vdW-DF3-opt1 predicts that SnCr<sub>8</sub> in I4/mmm has a DOS within ~0.4 eV of E<sub>F</sub> of 0.800 states/eV per atom.
r²SCAN predicts that Cd substituting for In (next to 12 Cu, 1 In and 3 Mg) in MgCu8In3 in Cm (1 in 9) has a DOS within ~0.4 eV of E<sub>F</sub> of 0.352 states/eV per atom.
rev-vdW-DF2 gives As substituting for Se (site 3 of 4) in Ta3ReSe8 in Imm2 (6.25% As) (remark: doubtful: the cells may differ in a second way, such as a distortion that only some of them made, so their differences needn't come from the stated change) a DOS within ~0.4 eV of E<sub>F</sub> of 0.390 states/eV per atom.
r²SCAN predicts that ordered NiSe<sub>0.5</sub>S<sub>1.5</sub> in P-3m1 has a DOS within ~0.4 eV of E<sub>F</sub> of 0.395 states/eV per atom.